According to PBE, tetragonal lead zirconate titanate 50/50 (#99) has a volume of 14.1 Å3/atom.

At the GFN1-xTB (tight binding) level, monoclinic SnSi$_2$Ge$_3$ (#9) shows a volume of 24.4 Å3/atom.